Rb4RuO4 (space group C2/m) by DFT (r2SCAN) => electron effective mass 19.00 m₀
Cs2UCl7 (space group C2/c) by r²SCAN+U => occupied Cl 3p band centre relative to the VBM -1.87 eV
V2O3F3 (space group P1) by r²SCAN+U => elastic constant C44 51.5 GPa, elastic constant C55 57.1 GPa, elastic constant C66 56.9 GPa, elastic constant C14 -18.2 GPa, elastic constant C15 -1.2 GPa, elastic constant C16 3.1 GPa
Sr4Al6O12Se (space group I-43m) by DFT (r2SCAN) => average QTAIM charge of Sr 1.63 e, average QTAIM charge of Al 2.57 e, average QTAIM charge of O -1.70 e, average QTAIM charge of Se -1.53 e
Cs4ZnGe2O7 (space group P-1) by DFT (r2SCAN) => first-neighbor distance r(Ge–O) 1.72 Å, first-neighbor distance r(Zn–O) 2.01 Å, first-neighbor distance r(Cs–O) 2.96 Å
C10H8N6O7 (space group P-1) by r²SCAN+rVV10 => energy separation between the two highest valence bands 0.00 eV
Ca3AgGa (space group Cmcm) by DFT (r2SCAN) => modulus of elasticity in shear 19.1 GPa, Young's modulus of elasticity 47.6 GPa, Poisson ratio (ν) 0.25, theoretical density 3.51 g/cc, modulus of hydrostatic compression 31.3 GPa, universal anisotropy index (5G_V/GR + KV/KR − 6) 0.42
Sr3TiRuO7 (space group I4mm) by DFT (r2SCAN) => DOS at the Fermi level 0.11 per eV per atom
Rb2TlNpCl6 (space group P21/c) by r²SCAN+U => Np magnetic moment 3.70 μ_B
LaInAl (space group Pnma) by DFT (r2SCAN) => DOS at the Fermi level 0.46 per eV per atom
Ba3Fe2HfO9 (space group P-3m1) by r²SCAN+U => relative change in magnetic moment per unit volumetric strain, (dM/M)/(dV/V) 0.37, modulus of hydrostatic compression 151 GPa
La2Ni3PdGa2 (space group P3m1) by DFT (r2SCAN) => n(Pd 4d) per atom summed over filled states 9.2, barycentre of the filled part of the Pd 4d band referenced to the Fermi energy -3.67 eV, n(Ga 4s) per atom summed over filled states 1.2, barycentre of the filled part of the Ga 4s band referenced to the Fermi energy -7.12 eV, n(Ga 4p) per atom summed over filled states 2.4, barycentre of the filled part of the Ga 4p band referenced to the Fermi energy -2.87 eV
LaYInGa (space group F-43m) by DFT (r2SCAN) => interband ε2 at 3 eV 11, interband ε2 at 5 eV 5.2
Y4CoPd3 (space group P4/mmm) by DFT (r2SCAN) => Vzz at the Co nucleus 1.69 ×10²¹ V/m², (Vxx − Vyy)/Vzz at the Co site 0.00, modulus of the cobalt nuclear quadrupole coupling e²Qq/h 17.1 MHz, max. NQR freq. (Co) 3.67 MHz
C12H8AgN3O3S (space group P-1) by r²SCAN+rVV10 => elastic constant C44 9.1 GPa, elastic constant C55 7.8 GPa, elastic constant C66 4.7 GPa, elastic constant C14 1.6 GPa, elastic constant C15 1.4 GPa, elastic constant C16 0.1 GPa
Mg8PtBi2 (space group C2/m) by DFT (r2SCAN) => average QTAIM charge of Mg 1.17 e, average QTAIM charge of Pt -4.57 e, average QTAIM charge of Bi -2.38 e
KMo2S4 (space group P2) by DFT (r2SCAN) => n(K 3p) per atom summed over filled states 6.0, occupied K 3p band centre relative to the VBM -14.39 eV, n(Mo 4d) per atom summed over filled states 5.0, occupied Mo 4d band centre relative to the VBM -3.15 eV, n(S 3p) per atom summed over filled states 4.5, occupied S 3p band centre relative to the VBM -3.47 eV
Li2HfAl9 (space group P4/mmm) by DFT (r2SCAN) => hyperbolic window width 0.00 eV, mean interband ε″ (800–2500 nm) 53
Mg2Ga5 (space group I4/mmm) by DFT (r2SCAN) => L* (CIELAB colour) 87, colour parameter a* -3, yellowness (b*) -1, CIELAB chroma C* 3
TiCuZn11 (space group C2/m) by DFT (r2SCAN) => bare plasma frequency ωpl 4.20 eV, √⟨v_F²⟩ 6.53 ×10⁵ m/s, λ × ρ0 19.9 ×10⁻¹⁶ Ω m², minimum plasma frequency 3.65 eV, largest principal plasma frequency 4.98 eV, resistivity scaling figure of merit ρλ for the best axis 15.1 ×10⁻¹⁶ Ω m²
MgVB14 (space group Imma) by DFT (r2SCAN) => maximum spin moment within an atomic sphere 1.37 μ_B, altermagnetic stabilisation energy, min E_other − min EAM -23 meV per magnetic atom
Ti4Co2AgIn4 (space group P2/m) by DFT (r2SCAN) => first-neighbor distance r(Ti–Co) 2.43 Å, first-neighbor distance r(Co–In) 2.75 Å, first-neighbor distance r(Ag–In) 2.77 Å
Ti4NiPd (space group P4/mmm) by DFT (r2SCAN) => interband ε2 at 0.5 eV 59, interband ε2 at 0.75 eV 44, interband ε2 at 1 eV 39, interband ε2 at 1.25 eV 40, interband ε2 at 1.5 eV 36, interband ε2 at 2 eV 24
Na6BiF12 (space group P-1) by DFT (r2SCAN) => E_VBM − E_VBM(opposite spin) 0.03 eV, CBM offset between the two spin channels 0.39 eV
Sc6Cu5Au (space group Cmmm) by DFT (r2SCAN) => spectral position of the reflectivity minimum 480 nm, reflectivity at the dip 26 %
Y2As4O9 (space group P-1) by DFT (r2SCAN) => me* at 26° from the (100) plane normal 1.1 m₀, me* (8° from c*) 3.2 m₀, me* at 14° from b 3.6 m₀
EuCm3V4O16 (space group C222) by DFT (r2SCAN) => Eu magnetic moment 5.97 μ_B
RuRh3Zn2 (space group P4/mmm), 99Ru Mössbauer spectrum by DFT (r2SCAN) => Ru Mössbauer shift δ (w.r.t. Ru metal) -0.06 mm/s, electric quadrupole interaction parameter eQV_zz for ruthenium -0.30 mm/s, Vzz at the Ru nucleus -3.91 ×10²¹ V/m², (Vxx − Vyy)/Vzz at the Ru site 0.00
LiTl2VCl6 (space group C2/m) by r²SCAN+U+rVV10 => first-neighbor distance r(V–Cl) 2.38 Å, first-neighbor distance r(Li–Cl) 2.48 Å, first-neighbor distance r(Tl–Cl) 3.37 Å
Cd2GeSe4 (space group I-4) by hybrid DFT (HSE06) => theoretical bandgap energy 1.9 eV
C10H13BrO4S (space group P-1) by r²SCAN+SOC => hole-band spin splitting 0.00 meV, valence-band spin-splitting strength αv 0.00 eV Å, spin-orbit-induced spin splitting in the conduction band 0.00 meV, conduction band spin splitting parameter αc 0.00 eV Å
WNi5Zn4 (space group P4/mmm) by DFT (r2SCAN) => interband ε2 at 0.5 eV 83, interband ε2 at 0.75 eV 69, interband ε2 at 1 eV 32, interband ε2 at 1.25 eV 27, interband ε2 at 1.5 eV 23, interband ε2 at 2 eV 18